DFT results

Q: What does rev-vdW-DF2 give for gaseous GaC4H12N, the monomer of Ga2(NEt2)2H4 (from the crystal with space group P21/c, 2 formula units per primitive cell, hypothetical packing copied from the Al analogue)?
A: The total dipole moment is 1.04 D.

Task: estimate the scalar-relativistic r²SCAN result for an isolated neutral Ti–Hg atom pair (for the lowest state found, signed by the polarity of the mercury end).
Answer: dipole moment at R = 2.2 Å -0.67 D, dipole moment at R = 2.4 Å -0.60 D and dipole moment at R = 2.6 Å -0.61 D

Q: What does ωB97M-V without VV10//ωB97X-D3(BJ) give for gaseous IrCl3Br (name: bromotrichloroiridium) (remark: a ground state's spin is unsure)?
A: The total dipole moment is 0.56 D.

Task: estimate the ωB97M-V without VV10//ωB97X-D3(BJ) result for gaseous SbCl4 (name: antimony tetrachloride).
Answer: total dipole moment 0.59 D

Task: estimate the scalar-relativistic r²SCAN result for an isolated neutral Ba–Lu atom pair (for the lowest state found, signed by the polarity of the lutetium end).
Answer: dipole moment at R = 1.5 Å -1.12 D, dipole moment at R = 1.6 Å -1.17 D, dipole moment at R = 1.8 Å -1.38 D, dipole moment at R = 2 Å -2.33 D, dipole moment at R = 2.2 Å -5.96 D and dipole moment at R = 2.4 Å -5.80 D

Q: What does PBE0-D3(BJ) give for gaseous Pt(PF3)3?
A: The permanent dipole moment is 0.00 D, the E(HOMO) is -7.93 eV, the calculated HOMO–LUMO gap is 5.10 eV, the zero-point correction is 82.2 kJ mol⁻¹, the standard entropy S° at 298 K is 563 J/(mol K) and the harmonic frequency of the mode with the highest IR intensity is 866 1/cm.

Task: estimate the scalar-relativistic r²SCAN result for an isolated neutral Ne–Os atom pair (for the lowest state found, signed by the polarity of the osmium end).
Answer: dipole moment at R = 2 Å -2.13 D, dipole moment at R = 2.2 Å -1.56 D, dipole moment at R = 2.4 Å -1.12 D, dipole moment at R = 2.6 Å -0.78 D, dipole moment at R = 2.8 Å -0.53 D and dipole moment at R = 3 Å -0.35 D

Q: What does ωB97M-V without VV10//ωB97X-D3(BJ) give for gaseous HOI (name: hypoiodous acid)?
A: The total dipole moment is 1.39 D.

Q: What does PBE0-D3(BJ) give for gaseous SnBr3?
A: The permanent dipole moment is 1.57 D, the E(HOMO) is -7.34 eV, the calculated HOMO–LUMO gap is 2.39 eV, the zero-point correction is 5.6 kJ mol⁻¹, the standard entropy S° at 298 K is 377 J/(mol K) and the harmonic frequency of the mode with the highest IR intensity is 257 1/cm.

Task: estimate the PBE0-D3(BJ) result for gaseous Al(EtCp)3.
Answer: permanent dipole moment 0.49 D, E(HOMO) -5.96 eV, calculated HOMO–LUMO gap 5.44 eV, zero-point correction 1102.1 kJ mol⁻¹, standard entropy S° at 298 K 663 J/(mol K) and harmonic frequency of the mode with the highest IR intensity 824 1/cm

Task: estimate the rev-vdW-DF2 result for gaseous GaC6H13O3, the monomer of Ga2(C4H7O3)2(Me)4 (C4H7O3 has SMILES COC(=O)C(C)[O-]) (from the crystal with space group P21/c, 2 formula units per primitive cell).
Answer: total dipole moment 4.23 D and lowest normal-mode frequency (harmonic) 36 1/cm

Q: What does ωB97M-V without VV10//ωB97X-D3(BJ) give for gaseous BaF (name: barium monofluoride)?
A: The total dipole moment is 2.73 D.

Task: estimate the scalar-relativistic r²SCAN result for an isolated neutral Se–Re atom pair (for the lowest state found, signed by the polarity of the rhenium end).
Answer: dipole moment at R = 1.4 Å -0.47 D, dipole moment at R = 1.5 Å -0.14 D, dipole moment at R = 1.6 Å 0.09 D, dipole moment at R = 1.8 Å 0.97 D, dipole moment at R = 2 Å 2.51 D and dipole moment at R = 2.2 Å 3.37 D

Task: estimate the PBE0-D3(BJ) result for gaseous Mo(PF3)4.
Answer: permanent dipole moment 3.60 D, E(HOMO) -7.29 eV, calculated HOMO–LUMO gap 4.14 eV, zero-point correction 113.5 kJ mol⁻¹, standard entropy S° at 298 K 611 J/(mol K) and harmonic frequency of the mode with the highest IR intensity 875 1/cm

Q: What does rev-vdW-DF2 give for gaseous GaC3H7S2, the monomer of Ga2(C2H4S2)2(Me)2 (C2H4S2 has SMILES [S-]CC[S-]) (from the crystal with space group P-1, 1 formula unit per primitive cell) (remark: a free molecule has an imaginary mode)?
A: The total dipole moment is 0.12 D.

Task: estimate the scalar-relativistic r²SCAN result for an isolated neutral Sr–Zr atom pair (for the lowest state found, signed by the polarity of the zirconium end).
Answer: dipole moment at R = 0.7 Å -0.97 D, dipole moment at R = 0.8 Å -0.97 D, dipole moment at R = 0.9 Å -0.50 D, dipole moment at R = 1 Å -0.20 D, dipole moment at R = 1.1 Å -0.48 D and dipole moment at R = 1.2 Å -0.15 D

Task: estimate the PBE0-D3(BJ) result for gaseous SnCl (remark: spin-orbit coupling is treated only roughly).
Answer: permanent dipole moment 2.54 D, E(HOMO) -5.00 eV, calculated HOMO–LUMO gap 1.83 eV, zero-point correction 2.1 kJ mol⁻¹, standard entropy S° at 298 K 253 J/(mol K) and harmonic frequency of the mode with the highest IR intensity 347 1/cm

Task: estimate the scalar-relativistic r²SCAN result for an isolated neutral Cl–Tc atom pair (for the lowest state found, signed by the polarity of the technetium end).
Answer: dipole moment at R = 2 Å 2.75 D

Q: What does ωB97X-D3(BJ) give for gaseous MoO(OSiH2OSiH2OH)(OH)Br2?
A: The permanent dipole moment is 4.05 D.

Q: What does ωB97X-D3(BJ) give for gaseous Al(N(CH3)2)(CH3)Cl?
A: The permanent dipole moment is 2.26 D.

Q: What does ωB97M-V without VV10//ωB97X-D3(BJ) give for gaseous Ga(NCO)2 (name: bis(isocyanato)gallium)?
A: The total dipole moment is 1.88 D.

Q: What does ωB97M-V without VV10//ωB97X-D3(BJ) give for gaseous CuCl(NH2) (name: amidochlorocopper)?
A: The total dipole moment is 5.30 D.

Q: What does ωB97M-V without VV10//ωB97X-D3(BJ) give for gaseous Mo(NtBu)(OH) (name: (tert-butylimido)(hydroxo)molybdenum)?
A: The total dipole moment is 0.99 D.

Q: What does scalar-relativistic r²SCAN give for an isolated neutral Ne–Cr atom pair (for the lowest state found, signed by the polarity of the chromium end)?
A: The dipole moment at R = 0.4 Å is 2.02 D, the dipole moment at R = 0.45 Å is 1.97 D, the dipole moment at R = 0.5 Å is 1.78 D, the dipole moment at R = 0.6 Å is 0.95 D, the dipole moment at R = 0.7 Å is -0.30 D and the dipole moment at R = 0.8 Å is -1.64 D.

Task: estimate the PBE0-D3(BJ) result for gaseous NiCl2(PH3) (remark: a ground state's spin is unsure).
Answer: permanent dipole moment 4.97 D, E(HOMO) -7.75 eV, calculated HOMO–LUMO gap 4.24 eV, zero-point correction 76.5 kJ mol⁻¹, standard entropy S° at 298 K 384 J/(mol K) and harmonic frequency of the mode with the highest IR intensity 459 1/cm

Task: estimate the scalar-relativistic r²SCAN result for an isolated neutral Se–Cs atom pair (for the lowest state found, signed by the polarity of the cesium end).
Answer: dipole moment at R = 0.7 Å -0.09 D, dipole moment at R = 0.8 Å 0.48 D, dipole moment at R = 0.9 Å 1.18 D, dipole moment at R = 1 Å 1.55 D, dipole moment at R = 1.1 Å 1.58 D and dipole moment at R = 1.2 Å 1.52 D

Task: estimate the ωB97M-V without VV10//ωB97X-D3(BJ) result for gaseous CoMe(CO)4 (name: tetracarbonyl(methyl)cobalt).
Answer: total dipole moment 0.46 D

Task: estimate the rev-vdW-DF2 result for gaseous Zr(BH4)4 (from the crystal with space group P-43m, 1 formula unit per primitive cell).
Answer: total dipole moment 0.00 D, lowest normal-mode frequency (harmonic) 198 1/cm and ⟨Zr–B⟩ 2.312 Å

Task: estimate the ωB97M-V without VV10//ωB97X-D3(BJ) result for gaseous AlOCl (name: chlorooxoaluminium).
Answer: total dipole moment 4.25 D

Q: What does rev-vdW-DF2 give for gaseous Al2Br6 (from the crystal with space group P21/c, 2 formula units per primitive cell)?
A: The total dipole moment is 0.00 D, the lowest normal-mode frequency (harmonic) is 5 1/cm and the ⟨Al–Br⟩ is 2.348 Å.

Task: estimate the ωB97M-V without VV10//ωB97X-D3(BJ) result for gaseous AsClBr2 (name: dibromochloroarsine).
Answer: total dipole moment 1.40 D

Task: estimate the PBE0-D3(BJ) result for gaseous SbH2(OMe).
Answer: permanent dipole moment 1.08 D, E(HOMO) -7.66 eV, calculated HOMO–LUMO gap 6.51 eV, zero-point correction 144.6 kJ mol⁻¹, standard entropy S° at 298 K 309 J/(mol K) and harmonic frequency of the mode with the highest IR intensity 1907 1/cm